Calculated properties

Q: What does rVV10 give for Sn₂PtSe₆ in P3̄m1, trigonal (remark: without LO-TO splitting)?
A: The highest zone-center phonon is 227 cm-1.

Task: estimate the r²SCAN result for SrSeO4 in I41/amd (remark: without LO-TO splitting).
Answer: highest zone-center phonon 885 cm-1

Task: estimate the HSE06 result for TiIrCoAl in F4̄3m, cubic (at 4 GPa) (remark: without LO-TO splitting).
Answer: highest zone-center phonon 335 cm-1

Task: estimate the r²SCAN result for CGe₂Si₅ in I4̄2m, tetragonal (remark: without LO-TO splitting).
Answer: highest zone-center phonon 668 cm-1

Task: estimate the r²SCAN result for BaLu₂O₃ in P3̄m1, trigonal (remark: without LO-TO splitting).
Answer: highest zone-center phonon 427 cm-1

Q: What does HSE06 give for YNi₂Si₂ in I4/mmm, tetragonal (-1% equibiaxial strain in (110)) (remark: without LO-TO splitting)?
A: The highest zone-center phonon is 399 cm-1.

Task: estimate the r²SCAN result for ordered In₀.₄Ga₀.₄Al₀.₂As in I4̄m2, tetragonal (remark: without LO-TO splitting).
Answer: highest zone-center phonon 366 cm-1

Q: What does LDA give for NbSn₃S₈ in P3̄m1, trigonal (remark: doubtful: it relaxed to a cell whose proportions differ from the given one's by over 8%; without LO-TO splitting)?
A: The highest zone-center phonon is 339 cm-1.

Q: What does HSE06 give for Hg2GeTe4 in I-42m (remark: without LO-TO splitting)?
A: The highest zone-center phonon is 234 cm-1.

Task: estimate the r2SCAN+D3(BJ)-ATM result for NaLuO₂ in P6₃/mmc, hexagonal (remark: without LO-TO splitting).
Answer: highest zone-center phonon 524 cm-1

Task: estimate the PET-OMAD-S (machine-learned potential) result for osmium monoboride in P6̄m2, hexagonal (remark: without LO-TO splitting).
Answer: highest zone-center phonon 610 cm-1

Task: estimate the rVV10 result for Ti₂GeAsTe₂ in P4̄m2, tetragonal (constrained to the Ti₂SiAsTe₂ lattice) (remark: without LO-TO splitting).
Answer: highest zone-center phonon 289 cm-1

Q: What does PBEsol give for Cs₂PoI₆ in I4/m, tetragonal (+3% equibiaxial strain in (001)) (remark: without LO-TO splitting)?
A: The highest zone-center phonon is 140 cm-1.

Q: What does PBEsol give for Ca₂MgSnN in P4/mmm, tetragonal (remark: without LO-TO splitting)?
A: The highest zone-center phonon is 599 cm-1.

Q: What does SevenNet-l3i5 (machine-learned potential) give for Pd₃Co₂CuIn₆ in R3̄, rhombohedral (remark: without LO-TO splitting)?
A: The highest zone-center phonon is 180 cm-1.

Q: What does r²SCAN give for Sc₄TiVNi₆ in C2/m, monoclinic (at 5 GPa) (remark: without LO-TO splitting)?
A: The highest zone-center phonon is 294 cm-1.

Q: What does MACE-MPA-0 (machine-learned potential) give for SrMoF₆ in I4/m, tetragonal (under uniaxial strain of -2% in the [110] direction) (remark: without LO-TO splitting)?
A: The highest zone-center phonon is 592 cm-1.

Task: estimate the PET-OMAD-S (machine-learned potential) result for Sr2Au3Ga in Pmm2 (remark: without LO-TO splitting).
Answer: highest zone-center phonon 186 cm-1

Task: estimate the PBEsol result for Fr2CdH4 in I4/mmm (+1.8% shear strain between [001] and [110]) (remark: without LO-TO splitting).
Answer: highest zone-center phonon 1087 cm-1

Q: What does r2SCAN+rVV10 give for ordered SnS₀.₅Te₁.₅ in P3̄m1, trigonal (constrained to the Mo₂STe₃ lattice) (remark: without LO-TO splitting)?
A: The highest zone-center phonon is 373 cm-1.

Q: What does PET-OMAD-S (machine-learned potential) give for CuAl2Se4 in P-42m (remark: without LO-TO splitting)?
A: The highest zone-center phonon is 388 cm-1.

Task: estimate the PBEsol result for ZnNbF₆ in P312, trigonal (at 5 GPa) (remark: without LO-TO splitting).
Answer: highest zone-center phonon 618 cm-1

Q: What does HSE06 give for rubidium hexafluororuthenate(V) in R3̄m, rhombohedral (remark: without LO-TO splitting)?
A: The highest zone-center phonon is 673 cm-1.

Q: What does PBEsol give for Sc₂S₂Se in Immm, orthorhombic (remark: without LO-TO splitting)?
A: The highest zone-center phonon is 328 cm-1.